DFT results

| Compound | Case | Functional | Remark | Shortest bond length Mo-Mo [Å] | Longest bond length Mo-Mo [Å] | Bond length Mo-C (to the adsorbate) [Å] | Bond length Mo-O (to the adsorbate) [Å] |
|---|---|---|---|---|---|---|---|
| bare Mo(110) | surface Mo atom (bonded to 10 Mo, and to C and O of the adsorbate; level with the adsorbate-free surface's top heavy atom; one of 6 alike) beside the adsorbed product of the step Mo(CO)6 → Mo(CO)5* + CO*, coverage 0.89 per nm² | r2SCAN+rVV10 | the product may have lower forms | 2.63 | 3.19 | 2.34 | 2.34 |